Simulation summary

formula  symmetry  case  functional  remark  result
rhodium silicide  Pnma, No. 62  Na solute, chemical potentials bounded by the elemental phases or spontaneous vacancy formation, competing compounds not considered  optB86b-vdW on r²SCAN geometries  the same calculation in r2SCAN missed its lab check; this route is in doubt  equilibrium activation energy Q for diffusion via Si vacancies in the Rh-rich limit, measured from its lowest-energy site 2.14 eV; equilibrium E$_a$ for Si-vacancy-assisted diffusion from the ground-state site, Si-rich 5.07 eV
NiSi  Pnma  dissolved La, rich limits set by the pure elements or spontaneous vacancies, ignoring other compounds  optB86b-vdW on r²SCAN geometries  the same calculation in r2SCAN missed its lab check; may not be converged with the cell's size; this route is in doubt  equilibrium activation energy Q for diffusion via Si vacancies in the Ni-rich limit, measured from its lowest-energy site 0.45 eV; equilibrium E$_a$ for Si-vacancy-assisted diffusion from the ground-state site, Si-rich 1.43 eV
IrSi  Pnma  dissolved Be, rich limits set by the pure elements or spontaneous vacancies, ignoring other compounds  RPBE on r²SCAN geometries  the same calculation in r2SCAN missed its lab check  equilibrium activation energy Q for diffusion via Si vacancies in the Ir-rich limit, measured from its lowest-energy site 2.54 eV; equilibrium E$_a$ for Si-vacancy-assisted diffusion from the ground-state site, Si-rich 5.38 eV